Compound  System  Method  Remark  Result
PrPt2 (100) on a Ba2OTe (001) substrate  -  r2SCAN+rVV10 with HSE06 band edges  this method failed a lab check: a barrier's change between two metals on one substrate; 4f levels left out  n-type SBH 0.43 eV; p-type SBH 1.99 eV
Ta2C (01-11) on a SnO2 (101) substrate  -  r2SCAN+rVV10 with HSE06 band edges  this method failed a lab check: a barrier's change between two metals on one substrate  n-type SBH -0.22 eV; p-type SBH 3.07 eV
Ag (111)/ML MoSi2N4 junction  -  r2SCAN+rVV10 with HSE06 band edges  this method failed a lab check: a barrier's change between two contacts, against spectra  n-type SBH 0.088 eV; p-type SBH 2.289 eV
CuAl2 (110) on a CaCd2Sb2 (0001) substrate  -  r2SCAN+rVV10 with HSE06 band edges  this method failed a lab check: a barrier's change between two metals on one substrate  n-type SBH 0.63 eV; p-type SBH -0.05 eV
Cu (111)/PbF2 (111)  -  r2SCAN+rVV10 with HSE06 band edges  -  n-type SBH 2.32 eV
TiP on H-terminated diamond(111)  -  r2SCAN with HSE06 band edges  this method failed its lab check  n-type SBH 4.81 eV; p-type SBH 0.49 eV
NbIr3/GaN (10-10) metal-semiconductor junction  -  r2SCAN with HSE06 band edges  this method failed its lab check  n-type SBH 0.85 eV; p-type SBH 2.30 eV
amorphous B2O3 on GaAs  -  r2SCAN with hybrid band edges  a learned potential made the glass; this method failed its lab check  conduction band offset (CBO, barrier for electrons) 3.927 eV; valence band offset (VBO, barrier for holes) 5.225 eV
HfOs/AlN (0001) metal-semiconductor junction  -  r2SCAN with HSE06 band edges  this method failed its lab check  n-type SBH 1.88 eV; p-type SBH 3.73 eV
Ag (111)/NaF (001)  -  r2SCAN+rVV10 with HSE06 band edges  -  n-type SBH 4.33 eV
Hf2Ga/In2AsP (001) metal-semiconductor junction  -  r2SCAN with HSE06 band edges  this method failed its lab check  n-type SBH -0.12 eV; p-type SBH 0.87 eV
Sc2C (01-11) on a Cu2HgGeS4 (110) substrate  -  r2SCAN+rVV10 with HSE06 band edges  this method failed a lab check: a barrier's change between two metals on one substrate  n-type SBH 0.17 eV; p-type SBH 0.92 eV
Pt/Ga2AsP (110) metal-semiconductor junction  -  r2SCAN with HSE06 band edges  this method failed a lab check: a barrier's change between two contacts on one III–V crystal; this method failed a lab check: a barrier's change between two nitrides or other such compounds on Si or Ge  n-type SBH 1.17 eV; p-type SBH 0.64 eV
Al (111)/ML WS2 junction  -  r2SCAN+rVV10 with HSE06 band edges  this method failed a lab check: a barrier's change between two contacts, against spectra  n-type SBH 0.527 eV; p-type SBH 1.539 eV
Pd5B2/SiGe (110) metal-semiconductor junction  -  r2SCAN with HSE06 band edges  this method failed its lab check  n-type SBH 0.74 eV; p-type SBH 0.29 eV
LaNi2 (111) on a hexagonal BN (0001) substrate  -  r2SCAN+rVV10 with HSE06 band edges  this method failed a lab check: a barrier's change between two metals on one substrate  n-type SBH 1.49 eV; p-type SBH 4.03 eV
YZn12/H-terminated diamond (111) metal-semiconductor junction  -  r2SCAN with HSE06 band edges  this method failed its lab check  n-type SBH 4.74 eV; p-type SBH 0.56 eV
Er3Si5(11-21)/Si(001) interface with P substituted for Si  1.69 × 10¹⁴ atoms per square centimeter  r2SCAN  a lone dopant may differ; an idealized interface; this method failed its lab check  electron Schottky barrier height 0.56 eV; valence-band Schottky barrier 0.22 eV
YAg/3C-SiC (001) metal-semiconductor junction  -  r2SCAN with HSE06 band edges  this method failed its lab check  n-type SBH 0.44 eV; p-type SBH 1.78 eV
Ti (0001)/YOF (0001)  -  r2SCAN+rVV10 with HSE06 band edges  -  n-type SBH 1.89 eV
TaN/AlP (001) metal-semiconductor junction  -  r2SCAN with HSE06 band edges  this method failed a lab check: a barrier's change between two contacts on one III–V crystal; this method failed a lab check: a barrier's change between two nitrides or other such compounds on Si or Ge  n-type SBH 1.06 eV; p-type SBH 1.20 eV
Au on O-terminated diamond(001)  -  r2SCAN with HSE06 band edges  this method failed its lab check  n-type SBH 2.44 eV; p-type SBH 2.86 eV
TiO (20-1) on a CuAlTe2 (110) substrate  -  r2SCAN+rVV10 with HSE06 band edges  this method failed a lab check: a barrier's change between two metals on one substrate  n-type SBH 1.38 eV; p-type SBH 0.73 eV
TaNi2Ga/AlGaN2 (000-1) metal-semiconductor junction  -  r2SCAN with HSE06 band edges  this method failed its lab check  n-type SBH 1.82 eV; p-type SBH 2.36 eV